Simulation summary

| Formula | Case | Theory | Remark | Result |
|---|---|---|---|---|
| gas-phase reaction HfCl3(acac) → HfCl3 + acac | acac: acetylacetonato | a collision-limit estimate on ωB97M-V//PBE0-D3(BJ) | not checked against measurements | upper-limit estimate of log10(k$_{∞}$ / s⁻¹) at T = 200 °C -38.2; upper-limit estimate of log10(k$_{∞}$ / s⁻¹) at T = 300 °C -28.0; upper-limit estimate of log10(k$_{∞}$ / s⁻¹) at T = 400 °C -20.9 |
| gas-phase dissociative electron attachment e⁻ + GaMe(OMe)2 → Ga(OMe)2⁻ + CH3 | - | CCSD(T)//ωB97X-D3(BJ) | not checked against measurements | thermodynamic threshold energy at 0 K 1.08 eV |
| one Au atom on free-standing monolayer 1H-MoS2 with Nb in place of one Mo | - | RPBE on r2SCAN+rVV10 geometries | not checked against measurements | penetration barrier through the sheet from the landing site 6.78 eV |
| gaseous NHF⁻ | triplet, in loosely held pieces, anion of: fluorohydridonitrogen | PBE0-D3(BJ)//ωB97X-D3(BJ) | - | E(singlet) − E(triplet) 0.42 eV |
| polar orthorhombic HfO$_{2}$ (space group 29) with a cation-site Te fraction of 12.5% | fully relaxed, single Hf$_{28}$Te$_{4}$O$_{64}$ SQS | GGA-PBEsol | not checked against measurements | a-axis lattice parameter 5.281 angstrom; unit-cell dimension along the b axis 5.052 angstrom; lattice constant c 5.060 angstrom |
| amorphous InGaZnO4 (cooled at 270 K/ps) | O atom (bonded to 3 In and 1 Zn; 3.16 Å from the defect) at interstitial H (charge +1; as a hydroxyl; nearest metals Zn at 2.4 Å, In at 2.6 Å, Ga at 2.6 Å, In at 2.8 Å and In at 2.9 Å) | HSE06 on r2SCAN geometries | such values missed their lab check; a learned potential made the glass | NQCC C_Q for ¹⁷O -2.53 MHz |
| non-crystalline Ga-Zn oxide of metal composition Ga:Zn = 1:1 | O atom (neighbours Ga at 1.84 Å (which has 3 O), Ga at 1.84 Å (4 O), Zn at 1.98 Å (4 O); 2.98 Å from the defect) at an O vacancy (charge +1; the missing O was bonded to 1 Ga and 2 Zn; nearest metals Ga at 1.7 Å, Zn at 2.0 Å, Zn at 2.1 Å, Zn at 2.9 Å and Zn at 3.8 Å) | r²SCAN | a learned potential made the glass; this form is never the stable one in HSE06 | atomic s spin population ρ$_{s}$ in the PAW sphere 0.006 electrons; p-projected spin density integrated over the atomic PAW sphere 0.055 electrons |
| amorphous HfF$_{4}$ model | reaction HfH* + 3 F* → Hf vacancy + HfHF3(g) at a top Hf atom (originally bonded to 6 F), simulation cell with a 1.39 nm² cross-section parallel to the surface | r2SCAN+rVV10 | not checked against measurements; one site of one small amorphous model | E$_{des}$(etch product) 2.79 eV |